PBEsol on HSE06 geometries predicts that a magnesium dopant on an aluminum site paired with a silicon dopant on an aluminum site in corundum (Al<sub>2</sub>O<sub>3</sub>) (charge -1, spin 1/2, about C1 symmetry, nucleus: O with 1 Si at 1.73 Å and 3 Al at 1.89 to 2.09 Å, 1.73 Å from the atom with the most spin) (remark: this charge is never the stable one) has a Fermi contact hyperfine coupling a<sub>iso</sub> of ¹⁷O of -97.4 MHz, a uniaxial hyperfine constant b of the oxygen-17 nucleus (A∥ = a + 2b) of -6.50 MHz and a ∫(ρ↑ − ρ↓) dV over the atom's Voronoi cell of 0.048 electrons.
HSE06 predicts that a barium dopant on a hafnium site paired with a titanium dopant on a hafnium site in monoclinic HfO<sub>2</sub> (P2<sub>1</sub>/c) (charge -3, spin 1/2, about C1 symmetry, nucleus: O with 1 Ti at 1.83 Å, 1 Hf at 2.03 Å and 1 Ba at 2.40 Å, 1.83 Å from the atom with the most spin) has a Fermi contact hyperfine coupling a<sub>iso</sub> of ¹⁷O of 5.67 MHz, a uniaxial hyperfine constant b of the oxygen-17 nucleus (A∥ = a + 2b) of -0.98 MHz, an oxygen-17 quadrupole coupling constant (QCC) of 2.14 MHz, an asymmetry of the EFG tensor of 0.25, a ∫(ρ↑ − ρ↓) dV over the atom's Voronoi cell of -0.014 electrons and an atomic s spin population ρ<sub>s</sub> (PAW sphere) of -0.001 electrons.
r2SCAN on HSE06 geometries gives an aluminum dopant on a gallium site paired with a beryllium dopant on a gallium site in β-Ga<sub>2</sub>O<sub>3</sub> (charge 0, spin 1/2, on the Ga site with 4 O at a mean 1.84 Å and the Ga site with 6 O at a mean 2.00 Å, about C1 symmetry, nucleus: O with 1 Be at 1.60 Å and 2 Ga at 1.83 to 1.94 Å, 2.7 Å from the atom with the most spin, the lower in isotropic coupling's size of 2 such) (remark: in a test radical the isotropic part was over 25% off the all-electron value) a Fermi contact hyperfine coupling a<sub>iso</sub> of ¹⁷O of -5.21 MHz and a uniaxial hyperfine constant b of the oxygen-17 nucleus (A∥ = a + 2b) of -6.78 MHz.
r2SCAN on HSE06 geometries gives a scandium dopant on a hafnium site in HfSiO<sub>4</sub> (I4<sub>1</sub>/amd) (charge 0, spin 1/2, about C1 symmetry, nucleus: O with 1 Si at 1.59 Å, 1 Hf at 2.16 Å and 1 Sc at 2.31 Å, 2.52 Å from the atom with the most spin) (remark: a lower, rearranged state exists; in a test radical the isotropic part was over 25% off the all-electron value) a Fermi contact hyperfine coupling a<sub>iso</sub> of ¹⁷O of -9.18 MHz and a uniaxial hyperfine constant b of the oxygen-17 nucleus (A∥ = a + 2b) of -12.0 MHz.
HSE06 predicts that a lanthanum dopant on a zirconium site paired with a scandium dopant on a zirconium site in monoclinic ZrO<sub>2</sub> (P2<sub>1</sub>/c) (charge -1, spin 1/2, about C1 symmetry, nucleus: O with 1 Sc at 2.04 Å, 1 Zr at 2.09 Å, 1 O at 2.12 Å and 1 La at 2.37 Å, with the most spin) (remark: this charge is never the stable one) has a Fermi contact hyperfine coupling a<sub>iso</sub> of ¹⁷O of -60.8 MHz, a uniaxial hyperfine constant b of the oxygen-17 nucleus (A∥ = a + 2b) of -79.1 MHz, an oxygen-17 quadrupole coupling constant (QCC) of -8.20 MHz, an asymmetry of the EFG tensor of 0.29, a ∫(ρ↑ − ρ↓) dV over the atom's Voronoi cell of 0.486 electrons and an atomic s spin population ρ<sub>s</sub> (PAW sphere) of 0.011 electrons.
PBEsol on HSE06 geometries predicts that Sc on Hf's site next to Sr on Hf's site in HfZrO4 (Pc) (polar orthorhombic phase, Hf and Zr in alternate (001) planes, charge 0, spin 1/2, about C1 symmetry, nucleus: O with 1 O at 2.08 Å, 1 Hf at 2.10 Å, 1 Zr at 2.12 Å and 1 Sr at 2.32 Å, with the most spin) (remark: a lower, rearranged state exists) has a Fermi contact hyperfine coupling a<sub>iso</sub> of ¹⁷O of -37.9 MHz, a uniaxial hyperfine constant b of the oxygen-17 nucleus (A∥ = a + 2b) of -79.4 MHz, an oxygen-17 quadrupole coupling constant (QCC) of -7.55 MHz and a ∫(ρ↑ − ρ↓) dV over the atom's Voronoi cell of 0.505 electrons.
HSE06 predicts that a sodium dopant on a magnesium site paired with a sodium dopant on a magnesium site in MgO (charge 0, spin 1, about D2h symmetry, nucleus: O with 5 Mg at 2.04 to 2.12 Å and 1 Na at 2.19 Å, 3.15 Å from the atom with the most spin, mean of 4 alike) (remark: HSE06, which gave the structure, may spread the hole too far) has a Fermi contact hyperfine coupling a<sub>iso</sub> of ¹⁷O of -1.34 MHz, a uniaxial hyperfine constant b of the oxygen-17 nucleus (A∥ = a + 2b) of -2.06 MHz, an oxygen-17 quadrupole coupling constant (QCC) of 0.94 MHz, an asymmetry of the EFG tensor of 0.10, a ∫(ρ↑ − ρ↓) dV over the atom's Voronoi cell of 0.033 electrons and an atomic s spin population ρ<sub>s</sub> (PAW sphere) of 0.001 electrons.
r2SCAN on HSE06 geometries gives N on O's site next to Y on Ge's site in α-quartz GeO2 (P3121) (charge 0, spin 1, about C1 symmetry, nucleus: O with 1 Ge at 1.70 Å and 1 Y at 2.08 Å, 2.91 Å from the atom with the most spin) (remark: in a test radical the isotropic part was over 25% off the all-electron value) a Fermi contact hyperfine coupling a<sub>iso</sub> of ¹⁷O of -5.30 MHz and a uniaxial hyperfine constant b of the oxygen-17 nucleus (A∥ = a + 2b) of -2.57 MHz.